PBE0@PBE gives a sheet of Cd2SSe a calculated smallest direct gap of 3.371 eV.